Simulation summary

r2SCAN+SOC run on TiMo5IrAg [Pmm2], neutral Mo vacancy (site 1 of 3), 32-atom cell finished: density of states within about 0.4 eV of the Fermi level = 0.926 states/eV per atom
r²SCAN run on intermetallic Sc₂Pd₄Zn₃ [C2/m, monoclinic] finished: density of states within about 0.4 eV of the Fermi level = 0.340 states/eV per atom
r2SCAN+SOC run on barium gallium germanide (BaGa₂Ge₂) [Cmcm, orthorhombic], neutral point defect Geᵢ, simulation box of 30 atoms finished: density of states within about 0.4 eV of the Fermi level = 0.200 states/eV per atom
LDA run on intermetallic Co₇Ni₂Cu [P3m1, trigonal] finished: density of states within about 0.4 eV of the Fermi level = 1.090 states/eV per atom, spin polarisation near the Fermi level = -49.80 %, largest spin moment on one atom = 1.556 μB
HSE06 run on Ti₂NbTe₂Se₄ [C2/m, monoclinic] finished: density of states within about 0.4 eV of the Fermi level = 0.379 states/eV per atom
PBEsol run on intermetallic ScTiIr [P31m, trigonal], point defect Mn(Ti), 1 out of 9 finished: density of states within about 0.4 eV of the Fermi level = 1.040 states/eV per atom, spin polarisation near the Fermi level = -3.28 %, net spin moment of the cell = 1.628 μB, largest spin moment on one atom = 2.741 μB
r²SCAN run on BaLaTe2 [P4/mmm], S substituting for Te (next to 4 Ba and 2 La), 1 in 16 finished: density of states within about 0.4 eV of the Fermi level = 0.536 states/eV per atom
PBEsol run on Ti₂PSb [P6₃/mmc, hexagonal], point defect Sn(Sb), 1 out of 8 finished: density of states within about 0.4 eV of the Fermi level = 0.538 states/eV per atom